Simulation summary

## FeCoPd (#156), +2% axial strain along [0001] at fixed cross-section
AM05 results
magnetic moment: 1.57 Bohr magnetons per atom

## Cu2V3BiO8 (#2)
PBE+U results
magnetic moment: 0.21 Bohr magnetons per atom

## SrMnTiSe4 (#74)
PBEsol results
magnetic moment: 0.71 Bohr magnetons per atom

## lithium manganese(III) oxide (LiMnO2) (#13), under +3% shear between [001] and [010]
PBE results
magnetic moment: 0.00 Bohr magnetons per atom

## manganese bismuth (MnBi) (#194)
AM05 results
magnetic moment: 1.70 Bohr magnetons per atom
measured: saturation moment per atom 1.92 μB (NiAs type, low-temperature phase)

## WMoCo6 (#123)
r2SCAN results
magnetic moment: 0.27 Bohr magnetons per atom

## α-cobalt (#194), +2.4% (0001) biaxial strain
r2SCAN results
magnetic moment: 1.74 Bohr magnetons per atom
measured: unstrained Co (P63/mmc): saturation moment per atom 1.72 μB (from saturation magnetisation)

## Fe2BiAsO6 (#146), +2% (0001) biaxial strain
PBEsol results
magnetic moment: 0.60 Bohr magnetons per atom

## TaNiSi (F-43m), on the lattice of VNiSi
PBE results
magnetic moment: 0.00 Bohr magnetons per atom

## V4Tl3O8 (#59)
r2SCAN results
magnetic moment: 0.40 Bohr magnetons per atom

## AgCo2Ni (#99), at the lattice parameters of FeCo2Ni
WC results
magnetic moment: 0.91 Bohr magnetons per atom

## ZrCrN2 (#164), at the lattice parameters of ZrMoN2
HSE06 results
magnetic moment: 0.66 Bohr magnetons per atom

## PbMn3V4O12 (Im-3)
PW91 results
magnetic moment: 0.95 Bohr magnetons per atom

## IrRhCo2 (#156)
PBEsol results
magnetic moment: 0.83 Bohr magnetons per atom

## L12-ordered CrPt3
PBEsol results
magnetic moment: 0.66 Bohr magnetons per atom
measured: saturation moment per atom 0.545 μB (Cu3Au type, 0 K, ordered state)

## Fe2Pt3Ni3 (#99), -2% (001) biaxial strain
PBEsol results
magnetic moment: 1.13 Bohr magnetons per atom